According to DFT (PBEsol), HfPbSi₂O₈ [Imm2] (P = 5 GPa) has a directionally averaged hole effective mass (harmonic mean) of 1.627 m_e.
At the BLYP level, Y₃In₂GaN₆ [P4mm] (remark: doubtful) shows a directionally averaged hole effective mass (harmonic mean) of 0.947 m_e.
According to rev-vdW-DF2, Na₂TiMoO₆ [R3] (+3% equibiaxial strain in (0001)) (remark: doubtful) has a directionally averaged hole effective mass (harmonic mean) of 2.149 m_e.
According to DFT (r2SCAN), CdZn₂S₃ [P3m1] (-3.6% strain along the [11̄00] axis, no transverse cell relaxation) has a directionally averaged hole effective mass (harmonic mean) of 0.586 m_e, an E_strain of 10.04 meV per atom and a σ_uniaxial (tensile > 0) of -4.006 GPa.
According to DFT (PBE), Al2TaNbO8 [Cm] has a directionally averaged hole effective mass (harmonic mean) of 2.925 m_e.
According to DFT (r2SCAN), Y₄Sc₂InGaN₈ [Cm] has a directionally averaged hole effective mass (harmonic mean) of 0.630 m_e.
At the revPBE level, an ultrathin sheet of ZnBi₂Te₄ (+2.4% in-plane biaxial strain) (remark: doubtful) shows a directionally averaged hole effective mass (harmonic mean) of 0.457 m_e.
At the PBE+D3(BJ) level, Ga₂Al₄As₃Sb₃ [Cm] ((100) in-plane biaxial strain of +1.5%, no out-of-plane cell relaxation) shows a directionally averaged hole effective mass (harmonic mean) of 0.120 m_e.
At the GLLB-SC level, SnSi5C6 [P3m1] (+2.25% biaxial strain in the (0001) plane) shows a directionally averaged hole effective mass (harmonic mean) of 0.673 m_e.
At the AM05 level, Li₃AgB₄C₄ [P2/m] shows a directionally averaged hole effective mass (harmonic mean) of 0.342 m_e.
According to revPBE+D3(BJ), LaLuO₃ [R3̄c] (P = 16 GPa) has a directionally averaged hole effective mass (harmonic mean) of 0.966 m_e.
At the DFT (LDA) level, an ultrathin sheet of GeSe (+1.6% in-plane biaxial strain) shows a directionally averaged hole effective mass (harmonic mean) of 0.150 m_e, an E_strain of 4.324 meV per atom and a mean in-plane stress (σxx + σyy)/2 (negative in compression) of 1.121 N/m.
According to DFT (r2SCAN), LaScB₂O₆ [R3̄] (ε_[112̄0] = +1.5%, uniaxial) (remark: doubtful) has a directionally averaged hole effective mass (harmonic mean) of 1.868 m_e.
According to revPBE, y-Y₂Si₂O₇ has a directionally averaged hole effective mass (harmonic mean) of 4.242 m_e.
At the DFT (LDA) level, InGa7Se7S [P3m1] (+2.25% shear strain between [1-100] and [0001]) shows a directionally averaged hole effective mass (harmonic mean) of 0.244 m_e.
At the DFT (PBEsol) level, W3MoO12 [I4mm] (+2.4% biaxial strain in the (001) plane) (remark: doubtful: the gap is so narrow that the bands may be inverted) shows a directionally averaged hole effective mass (harmonic mean) of 1.746 m_e.
According to DFT (LDA), TiSi2C3 [P3m1] has a directionally averaged hole effective mass (harmonic mean) of 0.820 m_e.
At the DFT (PBE) level, AuGaAsCl [I2₁2₁2₁] (remark: doubtful: the gap is so narrow that the bands may be inverted) shows a directionally averaged hole effective mass (harmonic mean) of 0.335 m_e.
According to TPSS, orthorhombic ZnSiN2 [Pna21] has a directionally averaged hole effective mass (harmonic mean) of 1.161 m_e.
At the optB88-vdW level, Ga₃PAs₂ [P3m1] (ε_[11̄00] = -2%, uniaxial) shows a directionally averaged hole effective mass (harmonic mean) of 0.144 m_e.
At the GLLB-SC level, InAl₂Sb₃ [P3m1] shows a directionally averaged hole effective mass (harmonic mean) of 0.140 m_e.
According to DFT (PBE), SnSi3O8 [C2/m] has a directionally averaged hole effective mass (harmonic mean) of 1.374 m_e.
According to GLLB-SC, Li₉P₂N [R3̄m] ((101̄0) in-plane biaxial strain of +3%, no out-of-plane cell relaxation) has a directionally averaged hole effective mass (harmonic mean) of 1.100 m_e.
At the DFT (PBEsol) level, rhombohedral K₂Sn₂O₃ shows a directionally averaged hole effective mass (harmonic mean) of 0.224 m_e.
According to DFT (PBE), YScGaN₃ [Cm] has a directionally averaged hole effective mass (harmonic mean) of 0.405 m_e.
According to DFT (PBE), Rb₂FCl [Pma2] (ε_[100] = -1.5%, uniaxial) (remark: doubtful) has a directionally averaged hole effective mass (harmonic mean) of 8.726 m_e.
At the GFN1-xTB (tight binding) level, NbW₂ReS₈ [Pmm2] (ε_[001] = +0.8%, uniaxial) (remark: doubtful: it relaxed to a cell whose proportions differ from the given one's by over 8%) shows a directionally averaged hole effective mass (harmonic mean) of 0.680 m_e, an E_strain of 0.518 meV per atom and a σ_uniaxial (tensile > 0) of 1.236 GPa.
According to rev-vdW-DF2, Mg₄GeSiO₈ [P3m1] has a directionally averaged hole effective mass (harmonic mean) of 2.776 m_e.
According to DFT (PBEsol), β-K₂Hg₃Ge₂S₈ has a directionally averaged hole effective mass (harmonic mean) of 0.813 m_e.
At the r²SCAN+D3(BJ) level, In₄Se₃S [R3m] (-2.4% equibiaxial strain in (0001)) shows a directionally averaged hole effective mass (harmonic mean) of 0.257 m_e.
According to rev-vdW-DF2, PbGeSSe [Pm] has a directionally averaged hole effective mass (harmonic mean) of 0.309 m_e.
According to PW91, an ultrathin sheet of CuAlTe₂ (uniaxial ΔL/L0 = +6% along the in-plane direction orthogonal to a shortest lattice vector) has a directionally averaged hole effective mass (harmonic mean) of 0.407 m_e and an E_strain of 22.71 meV per atom.